Computed values

compound  space group  case  functional  remark  result  measured
NbS3-HP  P21/m  (10-2) surface  r2SCAN+rVV10  -  specific surface energy 0.22 J/m^2  -
Ge3N4W  P63/mmc  -  r2SCAN  -  magnetic moment 0.00 μB per atom  -
CrIrSi2  P21/c  no spin  r2SCAN  -  cell volume per atom 13.2 Å^3/atom  -
breithauptite (NiSb)  -  -  r2SCAN  -  E_f -0.26 eV/atom  formation enthalpy -20 kcal/mol (298 K)
Cu2Te  R-3m  -  r2SCAN+rVV10  -  cell volume per atom 19.7 Å^3/atom  -
AlB4NO6  F-43m  -  r2SCAN  -  cell volume per atom 7.5 Å^3/atom  -
BiMnRhSe4  Pnma  -  r2SCAN+rVV10  -  crystal density 7.37 g/cc; signed distance to the hull of all other phases (positive above) 95 meV atom⁻¹; energy of cohesion 3.75 eV/atom  -
BaNO2Ta(110)  Pmc21  -  r2SCAN+rVV10  -  valence band maximum below the vacuum level 5.17 eV  -
NaO15Sr8Ta3  P3  -  r2SCAN  the magnetic order is undecided  highest magnetic moment on any atom 0.03 μ_B; saturation magnetisation μ_0M_s 0.05 T  -
FeMnO3  C2/m  -  r2SCAN+U  -  cell volume per atom 11.3 Å^3/atom  -
Al2CuN4P(112)  I-42m  -  r2SCAN  may be polar  specific surface energy 2.58 J/m^2  -
Fe6GaNiRh4  I-4m2  -  r2SCAN  -  modulus of rigidity (G) 91 GPa; Young's modulus of elasticity 238 GPa  -
MnNaO3Sc  R3m  -  r2SCAN+U  -  bulk modulus B_0 112 GPa  -
CuGaMg2S4  I-4  -  r2SCAN  -  bulk modulus B_0 71 GPa  -
Fe3Mn2Y  P6mm  -  r2SCAN  -  modulus of rigidity (G) 47 GPa; Young's modulus of elasticity 118 GPa  -
CaY2Po4  P2/c  -  r2SCAN+rVV10  -  modulus of rigidity (G) 21 GPa; Young's modulus of elasticity 51 GPa  -